Compound & System & Method & Remark & Energy of the +1/0 transition level relative to the valence-band edge of Si$_{0.75}$Ge$_{0.25}$ [eV] & (+1/0) charge transition level below the CBM of Si$_{0.75}$Ge$_{0.25}$ [eV] & Defect level (+1/0) above E$_V$ of a-SiO$_2$ [eV] & Depth of the (+1/0) defect level below the conduction band edge of amorphous SiO$_2$ [eV] & Defect level (+1/0) above E$_V$ of a-HfO$_2$ [eV] & Depth of the (+1/0) defect level below the conduction band edge of amorphous HfO$_2$ [eV] \\
\hline
interstitial H defect in the near-interface region of a HfO$_2$/SiO$_2$/Si$_{0.75}$Ge$_{0.25}$(001) stack with the Si$_{0.75}$Ge$_{0.25}$ strained to match Si & 1.6 Å into the amorphous SiO2 from interface 1, the upper (001) face of Si0.75Ge0.25 against SiO2, bonded to 1 O at charge +1, bonded to 1 Si at charge -1 & HSE06 & one site in one model; one charge is only metastable; a lower state of another sort isn't counted; its depth differs with its charge; this method missed its lab check & 1.20 & -0.29 & 5.31 & 2.17 & 4.66 & 0.90 \\